First-principles data

Crystal & Space group & System & Functional & Remark & Result & observed \\
\hline
Nb₆Ta₂O & I4/mmm, #139 & (1 1 2) surface & r2SCAN & - & surface energy 2.5 J/m2 & - \\
Li3Ti4Ir4CuSi4 & P-43m & - & r2SCAN & - & volume 13 Å³/atom & - \\
Be₇Ti₃Si₂ & C2, #5 & - & r2SCAN & - & density 3.39 g/cm³; energy above competing phases 59 meV/atom; cohesive energy 4.53 eV/atom; states at Fermi level 0.17 per eV per atom & - \\
WTa₂TiBa₂O₁₂ & P3, #143 & - & r2SCANh & without LO-TO splitting & top optical phonon 841 cm-1 & - \\
NaNi2O4 & P21/m & - & r2SCAN+U & - & volume 11 Å³/atom & - \\
Au₃Sr₈Si₁₂ & Cmm2, #35 & - & r2SCAN, with independent particles & - & film's extinction coefficient k at 365 nm 2.28; film's refractive index n at 365 nm 2.85 & - \\
HfSc₂LiO₂N₂ & R3̄m, #166 & - & r2SCAN+rVV10 & - & net moment 0.0 μB/atom & - \\
ScSbO₃ & R3m, #160 & - & r2SCAN+rVV10 & - & calculated band gap 3.8 eV & - \\
Hf₃MgS₆ & C2/m, #12 & - & r2SCAN+rVV10, for the best-conducting or the mean polarisation & - & energy of the lowest plasmon for the best-conducting or the mean polarisation 1.68 eV & - \\
VHfO₃ & Pna2₁, #33 & - & r2SCAN+U & - & energy of formation -3.1 eV/atom & - \\
Al₄Be₆Si₈C₁₁N₄ & P3m1, #156 & - & Boltzmann equation in r2SCAN+rVV10 & - & share of the lattice thermal conductivity that is tunnelling between modes at 300 K by the Boltzmann equation in r2SCAN 0.62 %; mean width of the phonons, as a share of their frequency, at 300 K by the Boltzmann equation in r2SCAN 0.32 %; mean lattice thermal conductivity in r2SCAN with dispersion forces at 300 K 111.4 W/(m K) & - \\
GaIn₂Ni₃ & P6̄m2, #187 & - & r2SCAN & - & phonon-limited resistivity at 300 K along the best direction 3.55 μΩ cm; ratio of the highest to the lowest resistivity by direction 7.54; phonon-limited resistivity at 77 K by Ziman's formula in r2SCAN 1.34 μΩ cm; rise of the phonon-limited resistivity with temperature at 300 K in r2SCAN 0.361 % per K; Drude lifetime of the electrons at 300 K in r2SCAN 20.7 fs; plasma energy in r2SCAN 5.29 eV & - \\
NaCaMgSbTe & P3m1 & - & r2SCAN & - & volume 30 Å³/atom & - \\
IrGaSe₃ & Pnma, #62 & - & TASK & - & calculated excess of the least direct gap over the band gap in TASK 0.02 eV & - \\
BeNi₂Y₃B₆ & Cmmm, #65 & - & r2SCAN & - & density 5.56 g/cm³; energy above competing phases 51 meV/atom; cohesive energy 5.76 eV/atom; states at Fermi level 0.29 per eV per atom & - \\
GaNi₄Hf₄Ge₂Sb & I4̄2m, #121 & - & r2SCAN & - & net moment 0.0 μB/atom & - \\
Ag₂S₃ & Fdd2, #43 & - & r2SCAN+rVV10 & - & energy of formation 0.0 eV/atom & - \\
YAu8Al4 & I4/mmm & - & r2SCAN & - & net moment 0.0 μB/atom & - \\
MgMnO3 & R-3 & - & r2SCAN+U & - & volume 10 Å³/atom & - \\
Mo₄Ta₂C₃N₃ & Cm, #8 & - & r2SCAN & - & density 10.92 g/cm³; energy above competing phases 10 meV/atom; cohesive energy 6.94 eV/atom; states at Fermi level 0.13 per eV per atom & - \\
ScNb & Pm-3m & (111) surface & r2SCAN & perhaps lowered by a distortion & surface energy 1.6 J/m2 & - \\
Al₂TlAs₃ & Cc, #9 & - & r2SCAN+rVV10 & - & shear modulus 36 GPa; Young's modulus 92 GPa & - \\
Cu2CdSiS4 & Pmc21 & - & HSE06 & - & calculated least direct gap 2.32 eV; density 4.22 g/cm³; energy above competing phases -29 meV/atom & Cu2CdSiS4 (orthorhombic, Pmn21): band gap 2.45 eV, density 4.27 g/cm³ (X-ray density) \\
SiB2S3 & Im-3 & - & r2SCAN & - & bulk modulus 30 GPa & - \\